Calculated properties

Ni4CaB(11-22) (P6/mmm), spin polarisation off
functional: r2SCAN
surface energy σ: 1.86 J/m2